compound & system & method & remark & C_Q(⁷¹Ga) [MHz] \\
\hline
amorphous-phase InGaZnO4 & Ga atom (bonded to 5 O; 3.73 Å from the defect) at an O vacancy (charge +2; the missing O was bonded to 3 In and 1 Zn; nearest metals In at 2.1 Å, Zn at 2.2 Å, In at 2.4 Å, In at 2.9 Å and Ga at 3.0 Å) & HSE06 on r2SCAN geometries & such values missed their lab check; a learned potential made the glass; the sign means little, as η is near 1 & -23.1 \\